Computed values

We ran GGA-PBEsol on Mo2IrCu [#25] and found that its incompressibility is 285 GPa.